Computed values

In2GaSb3 [P3m1] was studied in DFT-PBEsol, where its elastic constant C44 equals 20.42 GPa.